{"formula": "monoclinic Ag4Ti2SeSTe4", "sg": "Cm, no. 8", "xc": "DFT (r2SCAN)", "remark": "doubtful: the cell and its end members may not have kept one structure", "alloy formation enthalpy from the Cmc21 parent compounds Ag2TiSeTe2 and Ag2TiSTe2 [meV atom⁻¹]": 18.62}